Calculated properties

| Formula | Symmetry | Theory | Result |
|---|---|---|---|
| Co₆TaTi₅ | Cmmm | PET-OMat-S (machine-learned potential) | bulk elastic modulus 161 GPa |
| NbRe₃Se₆Te₂ | P3m1 | r2SCAN+D3(BJ) | density of states within about 0.4 eV of the Fermi energy 0.744 states/eV per atom |